DFT results

Compound	System	Theory	Remark	Lower limit of the ALD temperature window (scanned from 50 to 400 °C) [°C]
thermal ALD of Rh on Rh(211) using Rh(acac)(CO)2 and HCOOH	doses: 10 Pa for 2 s then 100 Pa for 10 s, with 5 s purges, acac: acetylacetonate	a mean-field microkinetic model on r2SCAN+rVV10//rev-vdW-DF2 (worse than guessing on published processes)	this model missed its lab check; every site acts as a step edge in the model; the precursor already loosens a ligand as it lands; the model has no sink for the precursor's carbon, so any that stays limits growth; the slab's lower magnetic state isn't used	350
three-step thermal ALD of Mo on the Mo(321) surface with sequential Mo(C6H6)2, O2 and H2 exposures	doses: 10 Pa for 2 s then 100 Pa for 10 s then 100 Pa for 10 s, with 5 s purges	a mean-field microkinetic model on r2SCAN+rVV10//rev-vdW-DF2 (worse than guessing on published processes)	this model missed its lab check; every site acts as a step edge in the model; the precursor already loosens a ligand as it lands; the model has no sink for the precursor's carbon, so any that stays limits growth; saturation is unsure, as dense layers rebuild the surface; near this end, the lack of growth may be false, as a ligand can't leave in the model	400
thermal ALD of Ru on Ru(10-15) from Ru(tmm)(CO)3, then O2, then H2	doses: 10 Pa for 2 s then 100 Pa for 10 s then 100 Pa for 10 s, with 5 s purges, tmm: trimethylenemethane	a mean-field microkinetic model on RPBE//rev-vdW-DF2 (worse than guessing on published processes)	this model missed its lab check; every site acts as a step edge in the model; the precursor already loosens a ligand as it lands; the model has no sink for the precursor's carbon, so any that stays limits growth	125
thermal ALD of Ir on Ir(211) using Ir(acac)(CO)2 and NH3	doses: 10 Pa for 2 s then 100 Pa for 10 s, with 5 s purges, acac: acetylacetonate	a mean-field microkinetic model on r2SCAN+rVV10//rev-vdW-DF2 (worse than guessing on published processes)	this model missed its lab check; every site acts as a step edge in the model; the precursor already loosens a ligand as it lands; the model has no sink for the precursor's carbon, so any that stays limits growth	300